With ωB97X-D3(BJ), we obtain for the formation of Zn(CH$_3$CH)(C$_2$H$_5$) and H$_2$ from Zn(C$_2$H$_5$)$_2$ and a free H atom via gas-phase abstraction a Hirshfeld partial charge on the Zn atom of the first product of 0.45 e, a bond length d_H-H (new bond in product 2) of 0.76 angstrom and a Mayer bond order between the two newly bonded H atoms of the second product of 1.00.
With ωB97M-V//ωB97X-D3(BJ), we obtain for gaseous IrCp(CO)(py) (name: carbonyl(cyclopentadienyl)(pyridine)iridium) (remark: not checked against measurements) a vertical ionisation energy (VIE) of 6.00 eV, an adiabatic ionization energy of 5.82 eV, a vertical electron affinity (VEA) of 0.13 eV, an adiabatic EA of 0.48 eV and an anion VDE of 0.57 eV.
Calculations on a Ga atom (bonded to 4 O; 3.65 Å from the defect) at an O vacancy (charge +2; the missing O was bonded to 1 In and 3 Zn; nearest metals Zn at 1.9 Å, Zn at 2.1 Å, In at 2.2 Å, Zn at 2.5 Å and Zn at 3.6 Å) in a-InGaZnO (In:Ga:Zn = 1:1:4) with LAK on r2SCAN geometries (remark: such values missed their lab check; a learned potential made the glass) yield a C_Q (e²qQ/h) of ⁷¹Ga of -13.4 MHz.
With PBEsol on r2SCAN geometries, we obtain for an O vacancy (1.8 Å into the amorphous HfO2 from the electrode's outer plane; nearest its centre are Al at 1.7 Å, Hf at 2.1 Å and Hf at 2.2 Å) in a stack of amorphous HfO2 between Ti3AlC(001) electrodes (remark: atoms' shifts narrowly missed their lab check; one small model of the interface; the stack's own moments are left out) a Ti 2p ΔBE due to the defect (initial state, single atom, r = 2.9 Å from the defect centre) of 0.01 eV, an O 1s ΔBE due to the defect (initial state, single atom, r = 3.1 Å from the defect centre) of 0.04 eV, an initial-state ΔBE(O 1s) due to the defect (single atom, lower ΔBE of 2 site types 3.2 Å from defect center) of -0.04 eV, an initial-state O 1s BE shift due to the defect for the atom with the higher of 2 distinct values 3.2 Å from its center of 0.07 eV, an O 1s ΔBE due to the defect (initial state, single atom, r = 3.3 Å from the defect centre) of -0.02 eV and a Ti 2p ΔBE due to the defect (initial state, single atom, r = 3.4 Å from the defect centre) of 0.02 eV.
Calculations on an In atom (neighbours O at 2.09, 2.10, 2.12, 2.15, 2.25 and 2.53 Å; nearest metal Ga at 3.08 Å) in amorphous In-Ga-Zn oxide (In:Ga:Zn = 2:1:1) (defect-free, quenched sample 2) with r2SCAN (remark: not checked against measurements; a learned potential made the glass) yield an initial-state In 1s core-level binding energy shift relative to the In average in the defect-free film of 0.06 eV.
With HSE06, we obtain for a vacant Si site near the boundary between Si$_4$O$_5$N$_2$ and a Si(001) substrate (0.6 Å into the Si from interface 2, at a site bonded to 2 O + 2 Si) (remark: one site in one model; the defect moves or rebonds away from this site; this method missed its lab check) an isotropic part of the 29Si hyperfine tensor at the atom with the largest spin, charge state -1 of -261.0 MHz.
Calculations on a substitutional nitrogen impurity (N_O) in amorphous In-Ga-Zn-O of composition In:Ga:Zn = 3:1:2 (at an O site originally bonded to In at 2.07 Å, In at 2.13 Å, In at 2.15 Å, Fermi level at the conduction band minimum, against ½N2 and ½O2) with r2SCAN (remark: a learned potential made the glass; not checked against measurements, and a related check on crystals missed; a single hole may be bound too weakly; one site in one model) yield a formation energy in charge state 0 of 4.55 eV.
With a collision-limit estimate on PBE0-D3(BJ), we obtain for the gas-phase reaction LaCl2(NMe2) → LaCl2 + NMe2 (remark: not checked against measurements) a log10 of an upper bound on the high-pressure rate constant in s⁻¹ at 200 °C of -20.4, a log10 of an upper bound on the high-pressure rate constant in s⁻¹ at 300 °C of -13.5 and a log10 of an upper bound on the high-pressure rate constant in s⁻¹ at 400 °C of -8.7.
With HISS, we obtain for an O vacancy with added S near the interface of amorphous Al2O3 on amorphous InGa3Zn2O8 (0.7 Å into the amorphous Al2O3 from interface 1) (remark: one site in one model; a lower structure may be missing; includes a wider rearrangement of the stack; an unsure charge correction; its depth differs with its charge; not checked against measurements) an energy gain on capture of a free S atom (positive if bound) without change of the charge state +2 of 3.05 eV and a binding energy of S relative to a free S atom (positive if bound), Fermi level at midgap of amorphous InGa$_3$Zn$_2$O$_8$ of 3.05 eV.
Calculations on the gas-phase reaction InMe2(OMe) → InMe(OMe) + Me with PBE0-D3(BJ) yield a d$_{reactant}$(In-C), leaving ligand of 2.144 angstrom, a Σ(Wiberg-Mayer bond orders) to the leaving ligand of 0.85, an inverse compliance constant of the breaking bond of 193 N/m, a Σq_Bader over the atoms of the leaving ligand, reactant state of -0.36 e and an electronic bond dissociation energy without fragment relaxation of 299 kJ/mol.
Calculations on a knocked-on germanium atom in Ge (germanium) in Fd-3m (bonded to 4 Ge, 144-atom cell at 0 K, kicked along [-0.04 -0.73 1], 35° from pointing at a bonded neighbour, on a line that passes 0.6 Å from the Ge atom 4.0 Å ahead, one trajectory after a recoil of 51.4 eV) with r2SCAN molecular dynamics yield a distance of the primary knock-on atom (PKA) from its initial position at 5.82 fs of 0.67 angstrom, a distance of the primary knock-on atom (PKA) from its initial position at 7.82 fs of 0.90 angstrom, a distance of the primary knock-on atom (PKA) from its initial position at 12.02 fs of 1.34 angstrom, a distance of the primary knock-on atom (PKA) from its initial position at 17.64 fs of 1.89 angstrom, a distance of the primary knock-on atom (PKA) from its initial position at 25.89 fs of 2.64 angstrom and a distance of the primary knock-on atom (PKA) from its initial position at 39.91 fs of 3.47 angstrom.
Calculations on HfCl4 adsorbed on a full inhibitor layer of butanethiol (bound by BuSH + OH* → C4H9S* + H2O; 3.0 per nm²) on hydroxylated m-ZrO$_2$(-111) with 4.5 bridging OH/nm² (1.33 nm² cell, gas at 10 Pa) with transition-state theory on r2SCAN+rVV10 (remark: not checked against measurements; with estimated vibrations) yield a log10 of the equilibrium fractional coverage by the intact molecule at 250 °C, ignoring reactions of 0.0.
With r2SCAN, we obtain for Al on Zn's site with added H near the interface of amorphous Al2O3 on amorphous InGaZn4O7 (6.7 Å into the amorphous InGaZn4O7 from interface 1) (remark: one site in one model; shallow levels aren't counted) a charge state stable throughout the band gap of amorphous InGaZn$_4$O$_7$ of 2 e.
Calculations on the reaction GeH2* → GeH* + H* (decomposition of an adsorbed fragment; the group's H moves to a surface Ge atom that is bonded to its site) bridging neighbouring atoms of two dimers in one row (Ge and Ge) on otherwise clean 1 ML Ge/Si(001)-(2×1) (2.36 nm² cell) with RPBE//r2SCAN+rVV10 (remark: not checked against measurements; the reference surface relaxed to a lower form) yield an energy of the products relative to the reactants of 0.05 eV and a ΔE to the best-site product found of -0.46 eV.
Calculations on the reaction Al* + 3 H(Me2amd)(g) → Al vacancy holding 3 H + Al(Me2amd)3(g) (Me2amd = N,N'-dimethylacetamidinate) at a top Al atom (originally bonded to 3 O) on clean a-Al$_2$O$_3$ (1.11 nm² cell) with RPBE//r2SCAN+rVV10 (remark: r2SCAN+rVV10 missed its lab check on which materials etch; one patch of a glass that a learned potential made) yield an overall ΔE per removed atom of -0.86 eV.
With detailed balance with unit sticking on rev-vdW-DF2, we obtain for Rh(acac)(CO)2 adsorbed on Al/Rh-terminated RhAl(110) (acac: acetylacetonate) (remark: this method missed its lab check on binding energies) a lg(k$_{des}$/s⁻¹) at T = 200 °C of -9.3, a lg(k$_{des}$/s⁻¹) at T = 300 °C of -4.2 and a lg(k$_{des}$/s⁻¹) at T = 400 °C of -0.6.
With LDA + Kubo-Greenwood on PBEsol geometries, we obtain for randomly placed S atoms on N sites in HfN in Fm-3m (12.0 per 100 lattice sites, or 24% of the N sites, atoms at rest, averaged over directions) (remark: not checked against measurements) a residual (zero-temperature) resistivity of 45.7 μΩ cm and a residual electrical resistivity normalized by defect concentration of 3.8 μΩ cm per % of sites.
With r2SCAN, we obtain for an O atom (bonded to 3 In and 1 Zn; 3.68 Å from the defect) at interstitial H (charge -1; as a hydroxyl; nearest metals Ga at 2.4 Å, In at 2.6 Å, In at 2.8 Å, Ga at 2.8 Å and In at 2.8 Å) in InGaZnO$_4$ (amorphous, low density, 5.53 g/cm³) (remark: such values missed their lab check; a learned potential made the glass; the structure isn't a minimum in HSE06; metals trap two of the electrons, and in HSE06 such forms are almost never as stable as charge +1; includes a lasting rearrangement of the glass; the sign means little, as η is near 1) a C_Q (e²qQ/h) of ¹⁷O of 3.90 MHz and a η (EFG) of 0.97.
With r2SCAN with spin–orbit coupling, we obtain for SrAu2Si2 in I4/mmm (r2SCAN structure) a mean Fermi velocity v$_F$ of 9.02 ×10⁵ m/s.
Calculations on the gas-phase dissociative electron attachment e⁻ + GeCl4(NMe3) → GeCl3(NMe3)⁻ (as loosely held pieces) + Cl with PBE0-D3(BJ)//ωB97X-D3(BJ) (remark: not checked against measurements) yield a 0 K thermochemical threshold energy of 0.01 eV.
With r2SCAN + a Boltzmann size-effect model, we obtain for L10 GaTi ((001) top surface, current in that plane and perpendicular to [100], single crystal with fully diffuse surfaces) (remark: not checked against measurements; its bulk resistivity comes from a calculation that missed its lab check) a thin-film resistivity at 295 K and 5 nm thickness of 16.7 μΩ cm, a thin-film resistivity at 295 K and 10 nm thickness of 14.3 μΩ cm and a thin-film resistivity at 295 K and 20 nm thickness of 13.1 μΩ cm.
With a collision-limit estimate on r2SCAN-D4//PBE0-D3(BJ), we obtain for the gas-phase reaction HfCl3(NSi2H6) → HfCl3 + NSi2H6 (NSi2H6: disilylamido) (remark: not checked against measurements) a log10 of an upper bound on the high-pressure rate constant in s⁻¹ at 200 °C of -30.9, a log10 of an upper bound on the high-pressure rate constant in s⁻¹ at 300 °C of -22.1 and a log10 of an upper bound on the high-pressure rate constant in s⁻¹ at 400 °C of -15.9.
Calculations on a polar Pca2_1 Hf$_{0.5}$Zr$_{0.5}$O$_2$(001) slab between the Ti faces of two TiN(111) electrodes shorted together (8 cation planes thick, ordered alloy, rock-salt TiN strained to fit the film, abrupt single-domain model, polarization counted from cubic fluorite, with 1/2 N added for each outermost cation at its top interface) with RPBE on r2SCAN+rVV10 geometries (remark: not checked against measurements; a band edge is near the Fermi level in r2SCAN+rVV10, so carriers may spill into the film) yield a Δ[(φ$_n$,top + φ$_n$,bottom)/2] between polarization states (up − down) of -0.22 eV.
With scalar-relativistic Hartree-Fock, we obtain for a free pair of neutral nickel and xenon atoms (lowest electronic state found, relative to the separate atoms) (remark: not checked against measurements) a potential energy of interaction with the atoms 0.3 Å apart of 9225.3 eV, a potential energy of interaction with the atoms 0.35 Å apart of 6204.4 eV, a potential energy of interaction with the atoms 0.4 Å apart of 4362.3 eV, a potential energy of interaction with the atoms 0.45 Å apart of 3101.0 eV, a potential energy of interaction with the atoms 0.5 Å apart of 2209.8 eV and a potential energy of interaction with the atoms 0.6 Å apart of 1203.8 eV.
Calculations on the gas-phase reaction InHBr2 → InHBr + Br with r2SCAN-D4//PBE0-D3(BJ) (remark: not checked against measurements) yield a DH_298 (bond dissociation enthalpy) of 327.5 kJ/mol.
With ωB97X-D3(BJ), we obtain for gaseous MoO2Cl(OH)⁻ (doublet, anion of: chloro(hydroxo)dioxomolybdenum) an energy of zero-point vibrations of 0.564 eV, a harmonic frequency of the softest vibrational mode of 150 1/cm and an ω$_{max}$ (harmonic) of 3845 1/cm.
With r2SCAN, we obtain for monoclinic (P21/c) ZrO2 with Y on 3.12% of the cation sites, Ga on 3.12% of the cation sites and compensating vacancies on 1.56% of the O sites (stress-free, one quasi-random Zr30YGaO63 cell) an average low-frequency dielectric constant at constant strain of 19.9, a smallest principal value of ε$_r$^S (static) of 17.2, a median principal value of the static relative permittivity tensor, constant strain of 20.6 and a largest principal static ε$_r$ at constant strain of 22.0.
With LDA on r2SCAN+rVV10 geometries, we obtain for a free-standing Hf$_{0.5}$Zr$_{0.5}$O$_2$ slab (parent phase: tetragonal P42/nmc, orientation: (101), cation layers: 6) (indexed on a 3.6 × 3.6 × 5.2 Å cell, Hf and Zr in alternate planes, bare, doped with 2 Gd for Hf and 1 O vacancy per 45 Å² cell, dopants in the middle layers) (remark: not checked against measurements; the doped film is only metastable) a dopant solution energy (bixbyite Gd$_2$O$_3$ consumed, monoclinic HfO$_2$ formed) of -0.298 eV per Gd and a vacuum-level step change abs(ΔE$_{vac}$(doped) − ΔE$_{vac}$(undoped)) of 0.44 eV.
With CCSD(T)//ωB97X-D3(BJ), we obtain for the gas-phase dissociative electron attachment e⁻ + TaCl(NH2) → TaCl + NH2⁻ (remark: not checked against measurements; a ground state's spin is unsure) a 0 K thermochemical threshold energy of 3.84 eV.
With r2SCAN+rVV10, we obtain for bis(cyclopentadienyl)dihydridomolybdenum adsorbed on a full inhibitor layer of bis(dimethylamino)dimethylsilane (bound by SiMe2(NMe2)2 → SiC4H12N* + C2H6N*; 1.1 per nm²) on bare TiN(100) surface (1.78 nm² cell) (remark: its electronic state is in doubt) a nearest-neighbour distance from the molecule's H to surface Ti of 3.18 angstrom, a height of the precursor's Mo relative to the undisturbed layer's topmost non-H atom of 2.7 angstrom and a total Bader charge of the adsorbed molecule of -0.02 e.
Calculations on the aqueous cleavage of the Sn-O bond of Sn(CH3)(OH)2-OSn(OH)2CH3 (a cluster model of a tin-oxo resist) by Cl⁻ (3 further explicit waters, etchant at 1 mol/L, a path on which the metal first binds the new group) with r2SCAN-D4/SMD//B3LYP-D4 (remark: this method missed its lab check; includes the metal's uptake of water; the metal may hold too few waters; forms with a further bridge, which can be much lower, were left out) yield a G$_{rel}$ of the reactant complex (RC) at 25 °C, with the infinitely separated reactants set to zero of -2.1 kJ/mol, a relative free energy of the pre-cleavage intermediate carrying a new non-aqua ligand on the metal (25 °C, sum of isolated reactants set to zero) of -36.2 kJ/mol, a Gibbs free energy change ΔG on going from the separated reactants to the second TS (Sn–O scission) at 25 °C of -3.2 kJ/mol and a Gibbs free energy of the product complex relative to the separated reactants at 25 °C of -16.7 kJ/mol.
Calculations on TiCl4 adsorbed on a full inhibitor layer of acetic acid (bound by AcOH + OH* → C2H3O2* + H2O; 3.4 per nm²), less one molecule per cell, on a-SiO$_2$ slab with 4.1 surface OH per nm² (1.45 nm² cell) with optB88-vdW//r2SCAN+rVV10 (remark: not checked against measurements; one patch of a glass that a learned potential made; the slab has a lower form) yield an energy of molecular adsorption, with negative values meaning bound of -0.84 eV.